Simulation summary

TaC (space group Fm-3m) by PBEsol + non-self-consistent spin-orbit coupling on rescaled r²SCAN geometries (remark: not checked against measurements) -> bulk ballistic conductance per area at 300 K (along [1-21]) 1.11 ×10¹⁵ S/m²
interstitial F at the coincidence interface of RuAl(110) with Ti-terminated TiN(111), one solute atom per 1.64 nm², matched at 13:21 surface cells, rotated by 11.3°, TiN strained by 1.7% and -1.2% by DFT-r2SCAN (remark: this method missed its lab check; an idealized interface, with no sites tried inside the TiN; the conductor would break within itself first) -> Rice-Wang change in the work of separation per solute atom (negative if embrittling) (solute on the RuAl fracture surface) -1.29 eV
RhSi (space group Pnma), free-standing 0.93 nm thick (010) film, 6 atomic layers by RPBE on rescaled r²SCAN geometries (remark: this method missed its lab check on elements' work functions) -> work function 4.64 eV
melt-quenched amorphous InGaZnO4 (quench rate 3 K/ps), O atom (bonded to 1 In and 2 Ga; 1.99 Å from the defect) at an O vacancy (charge +2; the missing O was bonded to 2 In and 1 Ga; nearest metals Ga at 2.3 Å, In at 2.5 Å, Zn at 2.6 Å, In at 2.9 Å and Zn at 3.2 Å) by HSE06 on r²SCAN geometries (remark: such values missed their lab check; a learned potential made the glass; includes a lasting rearrangement of the glass) -> quadrupole coupling C_Q of ¹⁷O 4.70 MHz